DFT results

When AlFeRu2 in Fm-3m is calculated with DFT (LDA) (remark: not the ground state), the bulk modulus is 255 GPa.
When S3SeTiW in P3m1 is calculated with rVV10, the bulk modulus is 52 GPa.